Crystal; System; Method; Remark; Result
hydroxylated α-cristobalite SiO₂(101) (single silanols, 4.9 OH/nm²); "C atom (in C5H7CuO2; bonded to 3 H and C; one of 2 alike) of the adsorbed product of the step O-H* + Cu(acac)2 → O-Cu(acac)* + Hacac, coverage 0.61 × 10¹⁴ cm⁻²"; r2SCAN ΔSCF on r2SCAN+rVV10 geometries; "not checked against measurements; the product may have lower forms"; "C 1s core-level shift with respect to C bound to 4 H atoms in gaseous CH₄ 0.06 eV; initial-state contribution to the carbon 1s chemical shift from carbon with 4 bonded hydrogen neighbours in CH₄ vapour 1.53 eV; final-state contribution to the C 1s core-level shift relative to C bonded to 4 H in gas-phase CH₄ -1.47 eV"
pristine monoclinic HfO₂(001); Hf atom (bonded to 4 Cl, and to 2 O of the surface) of intact adsorbed HfCl4, coverage 0.95 × 10¹⁴ cm⁻²; r2SCAN ΔSCF on r2SCAN+rVV10 geometries; "its lab check passed, but had no case like this; the surface is metastable, as it has a lower form; partly dissociated, with a bond stretched by over 18%; its calibration, in a metal, may not carry over; a bond of the surface opens; less sure for a transition metal in a compound"; Hf 4f7/2 binding energy (referenced to the vacuum level of the adsorbate-free surface, calibrated to one measured line) 22.41 eV